Calculations on PdMgCa in Pnma with r²SCAN yield an energy given off on taking up O2 of 12.15 eV per molecule and a mass that the first step takes up as O2 of 9.4 %.
Calculations on SnSr2Na4As4 in P6_3cm with r²SCAN+rVV10 (remark: the crystal is unstable) yield an energy given off on taking up O2 of 8.04 eV per molecule.
With r²SCAN+rVV10, we obtain for thallium monotelluride in I4/mcm an energy given off on taking up O2 of 3.43 eV per molecule and a mass that the first step takes up as O2 of 12.0 %.
Calculations on BaNaAs in P6_3mc with r²SCAN+rVV10 (remark: the crystal is unstable) yield an energy given off on taking up O2 of 7.93 eV per molecule.